DFT-LDA predicts that CaBeO4 (P21/c) (remark: doubtful: it includes the strain energy of another functional's geometry) has a ΔEf of -1.97 eV/atom.
DFT (r2SCAN) gives Ta2WMoC4 (Amm2) (+3% (010) biaxial strain, out-of-plane dimension fixed) a mean density of states in a window of roughly ±0.2 eV centred on EF of 0.610 states/eV per atom and a ⟨σ∥⟩ (tension positive) of 20.78 GPa.